DFT results

Compound	Space group	Method	Result
KLaHf2S6	C2/m	r2SCAN	bulk modulus B0 25 GPa
BaCrLaO6Tc	F-43m	r2SCAN	ρ 6.99 g/cm³; formation energy with respect to competing phases 62 meV atom⁻¹; E_coh 6.01 eV per atom